Simulation summary

Ba₅Sm₈Mn₄O₂₁ (space group I4/m), T = 600 K
functional: r2SCAN+U
lattice thermal conductivity: 1.4 W/(m K)
isotopically pure lattice thermal conductivity: 1.4 W/(m K)
lattice thermal conductivity in 100 nm grains: 1.3 W/(m K)
lattice thermal diffusivity: 0.53 mm²/s
isochoric heat capacity: 2.60 MJ/(m³ K)
heat capacity weighted anharmonic linewidth percent of frequency: 7.8

La₂CuInS₅ (space group Pnma), T = 300 K
functional: r2SCAN meta-GGA
frequency below which heat is carried in 100 nm grains (50%): 47 cm-1
frequency below which heat is carried in 100 nm grains (90%): 138 cm-1